Calculated properties

With r2SCAN+rVV10, we obtain for the reaction O-H* + RuO4 → O-RuO3(OH)* at a full inhibitor layer of 2,2,6,6-tetramethyl-3,5-heptanedione (enol) (bound by Hthd + OH* → C11H19O2* + H2O; 1.4 per nm²), less one molecule per cell, on a-SiO₂ with a surface OH coverage of 4.1 per nm² (1.45 nm² of surface per supercell) (remark: one patch of a glass that a learned potential made; the slab has a lower form) a smallest of 4 reacting H–O interatomic distances at the saddle point of 1.07 Å, a longest of the 4 reacting H–O distances at the transition state of 1.38 Å and a reacting Ru-O distance at the transition state of 2.20 Å.
Calculations on the reaction [C6H3N3]H* + RuO4 → [C6H3N3]ORuO2(OH)* at a full inhibitor layer of benzotriazole (bound by benzotriazole + NH2* → C6H4N3* + NH3; 3.4 per nm²), less one molecule per cell, on amorphous Si3N4 with 4.3 NH2 and 4.3 NH per nm² (1.16 nm² cell) with r2SCAN+rVV10 (remark: one patch of a glass that a learned potential made; the slab has a lower form) yield a reacting H-O distance at the transition state of 1.56 Å, a reacting C-O distance at the transition state of 1.76 Å and a reacting C-H distance at the transition state of 1.16 Å.
Calculations on the reaction O-H* + Hf(MeCp)2Me(OMe) → O-Hf(MeCp)2Me* + MeOH (Hf(MeCp)2Me(OMe) = methoxo(methyl)bis(methylcyclopentadienyl)hafnium) at a full inhibitor layer of (dimethylamino)trimethylsilane (bound by SiMe3(NMe2) + H* → SiC3H9* + C2H7N; 2.5 per nm²) on amorphous HfO2 with 6.7 OH per nm² (1.19 nm² cell) with r2SCAN+rVV10 (remark: a surface atom is drawn up, over an unknown barrier; an unconfirmed saddle; one patch of a glass that a learned potential made) yield a shorter reacting H-O distance at the transition state of 1.14 Å, a longer of the two H-O distances involved in the reaction at the transition state of 1.26 Å, a shorter reacting Hf-O distance at the transition state of 2.22 Å and a longer of the two Hf-O distances involved in the reaction at the transition state of 2.27 Å.